| formula | symmetry | theory | remark | result |
|---|---|---|---|---|
| monoclinic Cu$_{2}$NiN$_{2}$F$_{4}$ | No. 10 | r²SCAN+rVV10 | the magnetic order is undecided | max. atomic moment 1.71 μ_B; μ$_{0M}$ 0.22 T; FM stabilisation energy against the most favourable competing order 0.0 meV per magnetic atom |
| triclinic Ru$_{2}$SO$_{6}$ | No. 2 | r²SCAN+rVV10 | the magnetic order is undecided | max. atomic moment 0.74 μ_B; μ$_{0M}$ 0.00 T; magnitude of the spin polarization at the Fermi level 35 % |
| Mg2Os2O7 | I4122 | r2SCAN meta-GGA | - | max. atomic moment 0.98 μ_B; μ$_{0M}$ 0.00 T; FM stabilisation energy against the most favourable competing order -193 meV per magnetic atom |
| tetragonal Ti$_{4}$Cr$_{2}$InGe | No. 115 | r2SCAN meta-GGA | - | max. atomic moment 3.23 μ_B; μ$_{0M}$ 0.08 T; magnitude of the spin polarization at the Fermi level 80 % |
| V2OS3 | C2/m | r²SCAN+rVV10 | the magnetic order is undecided | max. atomic moment 1.05 μ_B; μ$_{0M}$ 0.22 T; magnitude of the spin polarization at the Fermi level 78 %; FM stabilisation energy against the most favourable competing order 3 meV per magnetic atom |
| Mg3Mn2N4 | C2/m | r2SCAN meta-GGA | - | max. atomic moment 2.95 μ_B; μ$_{0M}$ 0.03 T; magnitude of the spin polarization at the Fermi level 29 %; FM stabilisation energy against the most favourable competing order -155 meV per magnetic atom |
| monoclinic CuGe$_{2}$O$_{5}$ | No. 11 | r2SCAN meta-GGA | - | max. atomic moment 0.58 μ_B; μ$_{0M}$ 0.00 T; FM stabilisation energy against the most favourable competing order -43 meV per magnetic atom |
| monoclinic MnHf$_{2}$TaN$_{5}$ | No. 8 | r2SCAN meta-GGA | - | max. atomic moment 3.89 μ_B; μ$_{0M}$ 0.00 T; FM stabilisation energy against the most favourable competing order -77.7 meV per magnetic atom |
| rhombohedral Sm$_{2}$Cr$_{2}$Co$_{15}$ | No. 166 | r2SCAN meta-GGA | 4f moments left out | max. atomic moment 1.86 μ_B; μ$_{0M}$ 1.10 T; magnitude of the spin polarization at the Fermi level 53 %; FM stabilisation energy against the most favourable competing order 124 meV per magnetic atom |
| monoclinic MnPdPt | No. 6 | r2SCAN meta-GGA | - | max. atomic moment 4.08 μ_B; μ$_{0M}$ 0.00 T; magnitude of the spin polarization at the Fermi level 0.00 %; FM stabilisation energy against the most favourable competing order -133 meV per magnetic atom |
| triclinic Na$_{2}$OsF$_{7}$ | No. 2 | r²SCAN+rVV10 | the magnetic order is undecided | max. atomic moment 1.42 μ_B; μ$_{0M}$ 0.08 T; FM stabilisation energy against the most favourable competing order 0.0 meV per magnetic atom |
| monoclinic Bi$_{2}$NiHfO$_{6}$ | No. 7 | r²SCAN+U+rVV10 | - | max. atomic moment 1.68 μ_B; μ$_{0M}$ 0.00 T; FM stabilisation energy against the most favourable competing order -38 meV per magnetic atom |